Q: What does PBE0-D3(BJ)//ωB97X-D3(BJ) give for the gas-phase dissociative electron attachment e⁻ + ZnMe(OEt) → Zn(OEt) + CH3⁻ (remark: not checked against measurements)?
A: The reaction threshold energy from thermochemistry at 0 K is 3.19 eV.

Task: estimate the B2GP-PLYP-D3(BJ)//ωB97X-D3(BJ) result for the gas-phase ion-pair formation e⁻ + TiF(NH2) → Ti(NH2)⁺ + F⁻ + e⁻ (remark: not checked against measurements).
Answer: reaction threshold energy from thermochemistry at 0 K 9.38 eV

Q: What does r2SCAN-D4//ωB97X-D3(BJ) give for BBr⁺ formation from gas-phase BFBr (e⁻ + BFBr → BBr⁺ + F + 2e⁻) (remark: not checked against measurements)?
A: The reaction threshold energy from thermochemistry at 0 K is 15.16 eV.

Task: estimate the CCSD(T)//ωB97X-D3(BJ) result for the gas-phase dissociative electron attachment e⁻ + CFI → CI⁻ + F (remark: not checked against measurements).
Answer: reaction threshold energy from thermochemistry at 0 K 3.17 eV

Task: estimate the r2SCAN-D4//ωB97X-D3(BJ) result for the gas-phase dissociative ionization e⁻ + RhCp(C4H6) → RhCp⁺ + 1,3-C4H6 + 2 e⁻ (ligand: butadiene) (remark: not checked against measurements).
Answer: reaction threshold energy from thermochemistry at 0 K 10.01 eV

Q: What does ωB97M-V//ωB97X-D3(BJ) give for gas-phase dissociative attachment (e + RhF$_{2}$(NH$_{2}$) → NH$_{2}$⁻ + RhF$_{2}$) (remark: not checked against measurements; a ground state's spin is unsure)?
A: The reaction threshold energy from thermochemistry at 0 K is 1.12 eV.

Task: estimate the PBE0-D3(BJ)//ωB97X-D3(BJ) result for the gas-phase dissociative ionization e⁻ + GeMe2(iPr) → GeMe2 + iPr⁺ + 2 e⁻ (remark: not checked against measurements; a structure keeps a stray imaginary mode).
Answer: reaction threshold energy from thermochemistry at 0 K 9.15 eV

Task: estimate the CCSD(T)//ωB97X-D3(BJ) result for dissociative electron attachment to gas-phase SnCl$_{2}$(OH) yielding SnCl(OH)⁻ + Cl (remark: not checked against measurements).
Answer: reaction threshold energy from thermochemistry at 0 K 0.65 eV

Q: What does r2SCAN-D4//ωB97X-D3(BJ) give for the gas-phase ion-pair formation e⁻ + Ta(NtBu)H3 → TaH3⁻ + NtBu⁺ (rearranged) + e⁻ (remark: not checked against measurements)?
A: The reaction threshold energy from thermochemistry at 0 K is 11.42 eV.

Task: estimate the ωB97M-V//ωB97X-D3(BJ) result for the gas-phase dissociative electron attachment e⁻ + Bi(NMe2)2 → Bi(NMe2) + NMe2⁻ (remark: not checked against measurements; a ground state's spin is unsure).
Answer: reaction threshold energy from thermochemistry at 0 K 0.97 eV

Q: What does r2SCAN-D4//ωB97X-D3(BJ) give for the gas-phase dissociative ionization e⁻ + Et2S2 → CH3CH2SSCH2 + CH3⁺ + 2 e⁻ (parent molecule: diethyl disulfide) (remark: not checked against measurements)?
A: The reaction threshold energy from thermochemistry at 0 K is 13.35 eV.

Q: What does r2SCAN-D4//ωB97X-D3(BJ) give for the gas-phase ion-pair dissociation e⁻ + TeI$_{4}$ → TeI$_{3}$⁺ + I⁻ + e⁻ (remark: not checked against measurements)?
A: The reaction threshold energy from thermochemistry at 0 K is 5.47 eV.

Task: estimate the ωB97M-V//ωB97X-D3(BJ) result for the gas-phase dissociative ionization e⁻ + TaHCl4 → TaCl4 + H⁺ + 2 e⁻ (remark: not checked against measurements).
Answer: reaction threshold energy from thermochemistry at 0 K 15.84 eV

Q: What does ωB97M-V//ωB97X-D3(BJ) give for the gas-phase ion-pair dissociation e⁻ + GeCl$_{4}$(NH$_{3}$) → GeCl$_{3}$(NH$_{3}$)⁺ + Cl⁻ + e⁻ (remark: not checked against measurements)?
A: The reaction threshold energy from thermochemistry at 0 K is 6.26 eV.

Q: What does PBE0-D3(BJ)//ωB97X-D3(BJ) give for the gas-phase dissociative electron attachment e⁻ + ZnF2 → ZnF + F⁻ (remark: not checked against measurements)?
A: The reaction threshold energy from thermochemistry at 0 K is 1.74 eV.

Q: What does CCSD(T)//ωB97X-D3(BJ) give for Ge(NH$_{2}$)$_{3}$⁺ formation from gas-phase GeF(NH$_{2}$)$_{3}$ (e⁻ + GeF(NH$_{2}$)$_{3}$ → Ge(NH$_{2}$)$_{3}$⁺ + F + 2e⁻) (remark: not checked against measurements)?
A: The reaction threshold energy from thermochemistry at 0 K is 11.73 eV.

Task: estimate the r2SCAN-D4//ωB97X-D3(BJ) result for the gas-phase dissociative ionization e⁻ + InClBr2 → InBr2 + Cl⁺ + 2 e⁻ (remark: not checked against measurements).
Answer: reaction threshold energy from thermochemistry at 0 K 16.60 eV

Q: What does B2GP-PLYP-D3(BJ)//ωB97X-D3(BJ) give for the gas-phase electron-impact dissociative ionization e + RhI(CO)$_{3}$ → RhI(CO)$_{2}$⁺ + CO + 2e (remark: not checked against measurements)?
A: The reaction threshold energy from thermochemistry at 0 K is 10.56 eV.

Task: estimate the B2GP-PLYP-D3(BJ)//ωB97X-D3(BJ) result for the gas-phase dissociative ionization e⁻ + Mo(MeCp)(NO) → Mo(MeCp)⁺ + NO + 2 e⁻ (remark: not checked against measurements; a ground state's spin is unsure; spin-contaminated).
Answer: reaction threshold energy from thermochemistry at 0 K 8.77 eV

Q: What does B2GP-PLYP-D3(BJ)//ωB97X-D3(BJ) give for the gas-phase dissociative ionization e⁻ + Ni(CO)2(PMe3) → Ni(CO)(PMe3)⁺ + CO + 2 e⁻ (remark: not checked against measurements; the double hybrid and the other functionals disagree)?
A: The reaction threshold energy from thermochemistry at 0 K is 9.41 eV.

Task: estimate the CCSD(T)//ωB97X-D3(BJ) result for gas-phase dissociative attachment (e + ZnCl(NSi$_{2}$H$_{6}$) → NSi$_{2}$H$_{6}$⁻ + ZnCl) (remark: not checked against measurements).
Answer: reaction threshold energy from thermochemistry at 0 K 1.10 eV

Task: estimate the B2GP-PLYP-D3(BJ)//ωB97X-D3(BJ) result for the gas-phase dissociative electron attachment e⁻ + CuCp(NMe3) → Cu(NMe3) + Cp⁻ (remark: not checked against measurements).
Answer: reaction threshold energy from thermochemistry at 0 K 1.55 eV

Task: estimate the ωB97M-V//ωB97X-D3(BJ) result for the gas-phase dissociative ionization e⁻ + Ga(CH2SiMe3)Cl2 → GaCl2 + CH2SiMe3⁺ (rearranged) + 2 e⁻ (remark: not checked against measurements).
Answer: reaction threshold energy from thermochemistry at 0 K 9.64 eV

Q: What does ωB97M-V//ωB97X-D3(BJ) give for the gas-phase dissociative ionization e⁻ + HfF2(NMe2)2 → HfF(NMe2)2 + F⁺ + 2 e⁻ (remark: not checked against measurements)?
A: The reaction threshold energy from thermochemistry at 0 K is 24.44 eV.